{"compound": "MoNi8", "space_group": "I4/mmm", "system": "neutral vacancy on the nickel sublattice (next to 2 Mo and 10 Ni), 27-atom cell", "method": "HSE06", "density of states within about 0.4 eV of the Fermi level [states/eV per atom]": 0.691}
{"compound": "Cu2RhSe4", "space_group": "P2/m", "system": "Cl substituting for Se (next to 2 Cu and 2 Rh), 1 in 16", "method": "r2SCAN", "density of states within about 0.4 eV of the Fermi level [states/eV per atom]": 0.426}
{"compound": "SnGe2Si5", "space_group": "P3m1", "system": "Co substituting for Si (site 4 of 10), 1 in 30", "method": "TM", "density of states within about 0.4 eV of the Fermi level [states/eV per atom]": 0.160}
{"compound": "YZr4N4", "space_group": "I4/m", "system": "substitutional carbon on the nitrogen site, 1 in 16", "method": "HSEsol", "density of states within about 0.4 eV of the Fermi level [states/eV per atom]": 0.275}
{"compound": "In2Ga2N3As", "space_group": "Cm", "system": "neutral vacancy on the indium sublattice (next to 2 N), 32-atom cell", "method": "PBEsol", "density of states within about 0.4 eV of the Fermi level [states/eV per atom]": 0.082}
{"compound": "CeCr2CSi2", "space_group": "P4/mmm", "system": "neutral C interstitial, 24-atom cell", "method": "AM05", "density of states within about 0.4 eV of the Fermi level [states/eV per atom]": 1.102, "spin polarisation near the Fermi level [%]": 1.78, "net spin moment of the cell [μB]": 0.914, "largest spin moment on one atom [μB]": 0.244}
{"compound": "NbW3S6Se2", "space_group": "P3m1", "system": "neutral vacancy on the niobium sublattice, 48-atom cell", "method": "LDA", "density of states within about 0.4 eV of the Fermi level [states/eV per atom]": 0.152}
{"compound": "SrTcO3", "space_group": "Imma", "method": "SCAN", "density of states within about 0.4 eV of the Fermi level [states/eV per atom]": 0.641}
{"compound": "Ta3AlC2", "space_group": "P63/mmc", "system": "Hf substituting for Ta (3-fold site), 16.7% Hf", "method": "LDA", "density of states within about 0.4 eV of the Fermi level [states/eV per atom]": 0.290}
{"compound": "Mo6IrPt", "space_group": "Pm-3", "system": "neutral antisite iridium on the platinum sublattice, 32-atom cell", "method": "PBEsol", "density of states within about 0.4 eV of the Fermi level [states/eV per atom]": 1.066}
{"compound": "fluorite-type AuIn2", "system": "substitutional chromium on the gold site, 1 in 8", "method": "MS1", "density of states within about 0.4 eV of the Fermi level [states/eV per atom]": 0.345, "spin polarisation near the Fermi level [%]": -6.40, "net spin moment of the cell [μB]": 4.442, "largest spin moment on one atom [μB]": 3.791}
{"compound": "TaS2", "space_group": "R-3m", "system": "substitutional bismuth on the sulfur site (site 1 of 2), 1 in 16", "method": "optB88-vdW", "density of states within about 0.4 eV of the Fermi level [states/eV per atom]": 0.490}
{"compound": "Ta3Ru4Cu", "space_group": "Pmmm", "system": "neutral boron interstitial defect, 32-atom cell", "method": "PBEsol", "density of states within about 0.4 eV of the Fermi level [states/eV per atom]": 0.533}
{"compound": "MgSc2Al9", "space_group": "P4/mmm", "method": "HISS", "density of states within about 0.4 eV of the Fermi level [states/eV per atom]": 0.299}
{"compound": "Ag3SnSe3", "space_group": "R-3", "method": "vdW-DF", "density of states within about 0.4 eV of the Fermi level [states/eV per atom]": 0.334}
{"compound": "ScV2AlO6", "space_group": "R3", "system": "substitutional germanium on the aluminum site, 1 in 4", "method": "HSE06", "density of states within about 0.4 eV of the Fermi level [states/eV per atom]": 0.005, "net spin moment of the cell [μB]": 17, "largest spin moment on one atom [μB]": 2.244}